Calculated properties

We ran r²SCAN+rVV10 with HSE06 band edges on Al vacancy in Ga3AlSb4 in P-43m (remark: further charges may be stable) and found that its photoluminescence linewidth at 300 K for recombination of a conduction-band electron with the defect in charge state -2 is 0.22 eV. When the (110) surface of β-brass (CuZn) in Pm-3m, #221 (terminated by CuZn over CuZn) is calculated with r2SCAN, the γ_surf is 1.35 J/m^2.